{"compound": "Si₄Ge₃C", "space_group": "P4̄3m, No. 215", "method": "GGA-PBEsol", "D(E) averaged from about 0.4 eV below to about 0.4 eV above E_F [states/eV per atom]": 0.112, "max. Γ phonon freq. (computed cell) [1/cm]": 567.8, "E_mix (ref. SiC and SiGe, both F4̄3m) [meV/atom]": 259.4}
{"compound": "Mg₁₄ZnAl", "space_group": "Amm2, No. 38", "system": "neutral magnesium vacancy (site 5 of 7), 32-atom cell", "method": "GGA-PBE", "D(E) averaged from about 0.4 eV below to about 0.4 eV above E_F [states/eV per atom]": 0.412}
{"compound": "osbornite (TiN)", "system": "selenium incorporated on the nitrogen sublattice, 1 in 16", "method": "LDA", "D(E) averaged from about 0.4 eV below to about 0.4 eV above E_F [states/eV per atom]": 0.433}
{"compound": "Ir₃Al", "space_group": "Pm3̄m, No. 221", "system": "neutral iridium on the aluminum site, 32-atom cell", "method": "LDA", "D(E) averaged from about 0.4 eV below to about 0.4 eV above E_F [states/eV per atom]": 0.854}